Simulation summary

r²SCAN+U gives the KNiPO4·H2O (010) surface (space group No. 31) (terminated by K over O) a Δz of surface K (positive away from the slab center) of -0.31 angstrom. r²SCAN+rVV10 with HSE06 band edges predicts that a nitrogen substitutional on sulfur in Cd2SSe2Zn (space group No. 36) (in the growth that favours it most) (remark: further charges may be stable) has a defect formation energy E^f for a mid-gap Fermi level of 2.20 eV. r2SCAN gives a complex of substitutional gold and substitutional boron in diamond cubic silicon an ε(+/0) − Ev of 0.14 eV, an ε(0/−) − Ev of 0.41 eV and an ε(−/2−) − Ev of 0.90 eV. r2SCAN predicts that the CMg4N4 (102) surface (space group No. 62) (terminated by N (out of MgCN5) over C (out of MgC), Mg (out of MgC), Mg, MgN, MgCN4 (out of MgCN5) and 2 N) has a Δz of surface N (positive away from the slab center) of -1.69 angstrom.